Compound; System; Method; Remark; C_Q(⁶⁷Zn) [MHz]
amorphous InGaZnO4 with a low mass density of 5.24 g cm⁻³; Zn atom (bonded to 4 O at 1.88 to 2.43 Å), defect-free, quenched sample 3; LAK on r2SCAN geometries; "such values missed their lab check; a learned potential made the glass"; 42.2